DFT results

DFT (PBE) run on Ba3SrMo4O16 (P1), neutral O vacancy (site 7 of 16), 24-atom cell, from the pure elements (remark: doubtful: it includes the strain energy of another functional's geometry) finished: formation enthalpy = 5.09 eV
PET-MAD-S 1.6 (machine-learned potential) run on TiGeSi (Fdd2), neutral Ge vacancy, 36-atom cell, from the pure elements finished: formation enthalpy = 1.60 eV